{"formula": "potassium cerium magnesium selenide (K₂Ce₂MgSe₆)", "sg": "C2/m", "xc": "r²SCAN+rVV10", "field gradient Vzz (Mg) [×10²¹ V/m²]": -0.34, "field gradient's asymmetry (Mg)": 0.24, "quadrupole coupling size (Mg) [MHz]": 1.62, "highest NQR line (Mg) [MHz]": 0.482}
{"formula": "VZn3", "sg": "P4/mmm", "xc": "r²SCAN", "field gradient Vzz (V) [×10²¹ V/m²]": -0.64, "field gradient's asymmetry (V)": 0.00, "quadrupole coupling size (V) [MHz]": 0.799, "highest NQR line (V) [MHz]": 0.171}
{"formula": "lanthanum cobalt aluminum carbide (La₂Co₂Al₂C)", "sg": "C2/m", "xc": "r²SCAN", "field gradient Vzz (La) [×10²¹ V/m²]": 2.88, "field gradient's asymmetry (La)": 0.71, "quadrupole coupling size (La) [MHz]": 14.4, "highest NQR line (La) [MHz]": 2.92, "field gradient Vzz (Co) [×10²¹ V/m²]": -3.78, "field gradient's asymmetry (Co)": 0.63}
{"formula": "CaSbF₅", "sg": "Pbcm", "xc": "r²SCAN", "field gradient Vzz (Ca) [×10²¹ V/m²]": 1.45, "field gradient's asymmetry (Ca)": 0.47, "quadrupole coupling size (Ca) [MHz]": 1.43, "highest NQR line (Ca) [MHz]": 0.300, "field gradient Vzz (Sb) [×10²¹ V/m²]": -33.1, "field gradient's asymmetry (Sb)": 0.28}
{"formula": "LaYGaAl intermetallic", "sg": "Amm2", "xc": "r²SCAN", "field gradient Vzz (La) [×10²¹ V/m²]": 1.51, "field gradient's asymmetry (La)": 0.23, "quadrupole coupling size (La) [MHz]": 7.54, "highest NQR line (La) [MHz]": 1.61, "field gradient Vzz (Y) [×10²¹ V/m²]": -1.99, "field gradient's asymmetry (Y)": 0.37}
{"formula": "Fe₂RhCu intermetallic", "sg": "Cmmm", "xc": "r²SCAN", "field gradient Vzz (Fe) [×10²¹ V/m²]": -3.20, "field gradient's asymmetry (Fe)": 0.66, "field gradient Vzz (Rh) [×10²¹ V/m²]": -3.35, "field gradient's asymmetry (Rh)": 0.03, "field gradient Vzz (Cu) [×10²¹ V/m²]": -2.44, "field gradient's asymmetry (Cu)": 0.06}
{"formula": "holmium iron oxide (Ho₂Fe₂O₇)", "sg": "Fd-3m", "xc": "r²SCAN+U", "field gradient Vzz (Fe) [×10²¹ V/m²]": 2.80, "field gradient's asymmetry (Fe)": 0.00}
{"formula": "VW₅Mo₂ intermetallic", "sg": "I4/mmm", "xc": "r²SCAN", "field gradient Vzz (V) [×10²¹ V/m²]": -0.09, "field gradient's asymmetry (V)": 0.00, "quadrupole coupling size (V) [MHz]": 0.114, "highest NQR line (V) [MHz]": 0.024, "field gradient Vzz (Mo) [×10²¹ V/m²]": -0.74, "field gradient's asymmetry (Mo)": 0.58}
{"formula": "potassium bismuth oxide (K₃BiO₄)", "sg": "P-1", "xc": "r²SCAN", "field gradient Vzz (Bi) [×10²¹ V/m²]": -18.4, "field gradient's asymmetry (Bi)": 0.84, "quadrupole coupling size (Bi) [MHz]": 188, "highest NQR line (Bi) [MHz]": 29.4}
{"formula": "Tl₅Po₂Cl", "sg": "I4/mcm", "xc": "r²SCAN+rVV10", "field gradient Vzz (Po) [×10²¹ V/m²]": 10.8, "field gradient's asymmetry (Po)": 0.29, "field gradient Vzz (Cl) [×10²¹ V/m²]": 1.22, "field gradient's asymmetry (Cl)": 0.00, "quadrupole coupling size (Cl) [MHz]": 2.40, "highest NQR line (Cl) [MHz]": 1.20}
{"formula": "ordered CaZr₀.₂₅Ti₀.₇₅SiO₅", "sg": "P-1", "xc": "r²SCAN", "field gradient Vzz (Zr) [×10²¹ V/m²]": -12.4, "field gradient's asymmetry (Zr)": 0.44, "quadrupole coupling size (Zr) [MHz]": 52.8, "highest NQR line (Zr) [MHz]": 15.3}
{"formula": "Ti₁₂ZnIn₃ intermetallic", "sg": "P4/mmm", "xc": "r²SCAN", "field gradient Vzz (Zn) [×10²¹ V/m²]": -0.34, "field gradient's asymmetry (Zn)": 0.00, "quadrupole coupling size (Zn) [MHz]": 0.994, "highest NQR line (Zn) [MHz]": 0.298}